First-principles data

According to r2SCAN, Ni diffusion along the bcc W Σ3[1-10](111) STGB (remark: this method missed its lab check) has a relative stability of substitutional Ni (energy above the lowest-energy Ni state there) of 0.27 eV and a ΔE$_{int}$ for Ni (interstitial or interstitialcy, relative to the most stable Ni state there) of 0.00 eV.

According to r2SCAN, Ni diffusion within the Σ5 symmetric tilt grain boundary with (310) boundary plane and [001] tilt axis in fcc Al (remark: this method missed its lab check) has a relative stability of substitutional Ni (energy above the lowest-energy Ni state there) of 0.40 eV, an energy of the Ni_Al–v_Al pair above the most favourable Ni configuration there of 0.72 eV and a ΔE$_{int}$ for Ni (interstitial or interstitialcy, relative to the most stable Ni state there) of 0.00 eV.